Calculated properties

| formula | symmetry | theory | remark | bulk over shear modulus | longitudinal sound speed [km/s] | transverse sound speed [km/s] | mean sound speed [km/s] | Debye temperature [K] | minimum lattice thermal conductivity [W/(m K)] |
|---|---|---|---|---|---|---|---|---|---|
| half-Heusler lithium zinc phosphide | - | r²SCAN | - | 1.22 | 6.29 | 3.94 | 4.33 | 518 | 1.3 |
| Sr2Cu(SeO3)3 | P-1 | r²SCAN | - | 1.90 | 4.23 | 2.35 | 2.62 | 317 | 0.82 |
| TiTa5Nb2 | I4/mmm | r²SCAN | metallic, and in good metals electrons carry most of the heat | 3.38 | 4.41 | 2.03 | 2.29 | 260 | 0.69 |
| FeCo5 | Cmmm | r²SCAN | metallic, and in good metals electrons carry most of the heat | 2.61 | 5.91 | 2.98 | 3.34 | 447 | 1.3 |